Computed values

Hf2CuGe4 (space group Cmcm), r2SCAN-relaxed structure, c < a < b by r²SCAN with spin–orbit coupling -> mean Fermi velocity vF 6.04 ×10⁵ m/s
Zr5CuSn3 (space group P63/mcm), r2SCAN structure by LAK -> mean Fermi velocity vF 2.88 ×10⁵ m/s
Pd5TlSe (space group P4/mmm), r2SCAN structure by LAK -> mean Fermi velocity vF 4.49 ×10⁵ m/s
vanadium aluminium carbide MAX phase, r2SCAN-relaxed structure by HSE06 hybrid DFT -> mean Fermi velocity vF 4.87 ×10⁵ m/s
SrNi2Al9 (space group P6/mmm), r2SCAN-relaxed structure by r²SCAN with spin–orbit coupling -> mean Fermi velocity vF 6.84 ×10⁵ m/s
Nb5GaSn2 (space group I4/mcm), r2SCAN-relaxed structure by r2SCAN meta-GGA -> mean Fermi velocity vF 3.63 ×10⁵ m/s
In5Bi3 (space group I4/mcm), r2SCAN structure by HSE06 hybrid DFT (remark: without dispersion, so weakly bound layers or chains may lie too far apart) -> mean Fermi velocity vF 6.98 ×10⁵ m/s
zirconium diarsenide (ZrAs2) (space group Pnma), r2SCAN-optimized geometry with lattice parameters b < a < c by DFT (PBEsol) -> mean Fermi velocity vF 4.92 ×10⁵ m/s
ZrRhSn (space group P-62c), r2SCAN structure by r²SCAN with spin–orbit coupling -> mean Fermi velocity vF 2.75 ×10⁵ m/s
HfSb (space group P213), r2SCAN-relaxed structure by DFT (PBEsol) -> mean Fermi velocity vF 5.84 ×10⁵ m/s
LuPd2Si2 (space group I4/mmm), r2SCAN-relaxed structure by r²SCAN with spin–orbit coupling -> mean Fermi velocity vF 7.00 ×10⁵ m/s
NiAs-type rhodium monotelluride, r2SCAN-relaxed structure by DFT (PBEsol) -> mean Fermi velocity vF 6.77 ×10⁵ m/s